## Al3Co2La3 in C2/m
DFT-r2SCAN results
real dielectric function ε_1(633 nm): 1.3
imaginary part of the dielectric function at 633 nm: 24